low-density amorphous structure of InGaZnO4 at 4.75 grams per cubic centimetre, O atom (bonded to 1 In, 1 Ga and 1 Zn; 3.69 Å from the defect) at an O vacancy holding one H (charge +1; as H on metal; the missing O was bonded to 3 In; nearest metals In at 2.0 Å, In at 2.2 Å, In at 2.3 Å, Ga at 3.2 Å and Zn at 3.6 Å) | LAK on r2SCAN geometries (remark: such values missed their lab check; a learned potential made the glass) | nuclear quadrupole coupling constant C_Q of ¹⁷O: 3.54 MHz